First-principles data

1. the gas-phase dissociative ionization e⁻ + V(OMe) → V⁺ + OCH3 + 2 e⁻: CCSD(T)//ωB97X-D3(BJ) (remark: not checked against measurements) thermochemical threshold energy at 0 K 10.74 eV
2. gas-phase dissociative ionization e⁻ + MoCpH(CO)3 → MoCp(CO)3 + H⁺ + 2 e⁻: PBE0-D3(BJ)//ωB97X-D3(BJ) (remark: not checked against measurements) thermochemical threshold energy at 0 K 16.41 eV